First-principles data

r2SCAN-D4/SMD//B3LYP-D4 predicts that the Si-Si bond-breaking attack of HF₂⁻(aq) on the SiH₂(OH)-SiH₂OH cluster model of silicon (1 M etchant, 3 more waters treated explicitly, associative channel) (remark: this method missed its lab check) has a largest free energy barrier at 25 °C measured from the reactants or any preceding minimum of 62.7 kJ/mol and a log10 of the pseudo-first-order Eyring rate constant per bond in s⁻¹ at 25 °C and 1 mol/L etchant of 1.8.
ωB97M-V/C-PCM//B3LYP-D4 gives wet-chemical scission of the aluminum silicate model compound Si(OH)₃–OAl(OH)₂(H₂O) at its Si–O linkage by F⁻ in aqueous medium (with 3 extra explicit water molecules and 1 M etchant, via an associative route other than the lowest route identified) (remark: this method missed its lab check; the metal has fewer neighbors than in many solids, so may react far more easily than its film; the metal may hold too few waters; forms with a further bridge, which can be much lower, were left out) a largest free energy barrier at 25 °C measured from the reactants or any preceding minimum of 67.5 kJ/mol.
LC-ωPBE-D3(BJ)/SMD//B3LYP-D4 gives NH₃-assisted hydrolysis of the Si–N bond in the silicon nitride cluster model Si(NH₂)₂F-NHSiH₃ in aqueous solution (with 3 extra explicit water molecules and 1 M etchant, via an associative route other than the lowest route identified) (remark: this method missed its lab check; ωB97M-V's Si-N barriers are far below those from measured etch rates) a largest free energy barrier at 25 °C measured from the reactants or any preceding minimum of 54.0 kJ/mol.
LC-ωPBE-D3(BJ)/SMD//B3LYP-D4 gives the aqueous cleavage of the Si-N bond of Si(NHSiH3)2F-NHSiH3 (a cluster model of silicon nitride) by water (helped by ethylenediamine) (3 further explicit waters, etchant at 1 mol/L, an alternative to the lowest path found, associative path) (remark: this method missed its lab check; ωB97M-V's Si-N barriers are far below those from measured etch rates) a largest free energy barrier at 25 °C measured from the reactants or any preceding minimum of 49.4 kJ/mol.
PBE0-D3(BJ)/SMD//B3LYP-D4 predicts that Si–Ge bond oxidation in Si(GeH₃)₃-GeH₃ (SiGe cluster model) by aqueous H₂O₂ (extra explicit H2O: 3, etchant: 1 mol/L, reaction type: multistep oxidation) (remark: this method missed its lab check; ωB97M-V's barriers for Ge and SiGe are far above those from measured etch rates) has a largest free energy barrier at 25 °C measured from the reactants or any preceding minimum of 128.7 kJ/mol and a log10 of the pseudo-first-order Eyring rate constant per bond in s⁻¹ at 25 °C and 1 mol/L etchant of -9.8.
r2SCAN-D4/SMD//B3LYP-D4 gives the aqueous oxidation of the Si-H bond of Si(SiH3)(CH3)(OH)-H (a cluster model of silicon with carbon) by peracetic acid (3 further explicit waters, etchant at 1 mol/L, multistep oxidation) (remark: this method missed its lab check; a lower path may exist) a largest free energy barrier at 25 °C measured from the reactants or any preceding minimum of 87.7 kJ/mol and a log10 of the pseudo-first-order Eyring rate constant per bond in s⁻¹ at 25 °C and 1 mol/L etchant of -2.6.
ωB97M-V/C-PCM//B3LYP-D4 gives the aqueous cleavage of the Si-N bond of Si(OH)2-NH in the ring Si(OH)2NH(SiH2NH)3 (a cluster model of silicon nitride) by OH⁻ (3 further explicit waters, etchant at 1 mol/L, associative path) (remark: this method missed its lab check; ωB97M-V's Si-N barriers are far below those from measured etch rates) a largest free energy barrier at 25 °C measured from the reactants or any preceding minimum of 67.3 kJ/mol and a log10 of the pseudo-first-order Eyring rate constant per bond in s⁻¹ at 25 °C and 1 mol/L etchant of 1.0.
ωB97M-V/C-PCM//B3LYP-D4 predicts that F⁻-induced rupture of the Si–Si bond in the model silicon cluster Si(SiH₃)F₂-SiH₃ in water with NH₄⁺ present (microsolvated by 3 additional H2O, c(preassociated etchant) = 1 mol/L, associative path) (remark: this method missed its lab check) has a largest free energy barrier at 25 °C measured from the reactants or any preceding minimum of 60.1 kJ/mol and a base-10 logarithm of the per-bond Eyring rate in s⁻¹ at 25 °C and a pre-associated etchant concentration of 1 mol L⁻¹ of 2.3.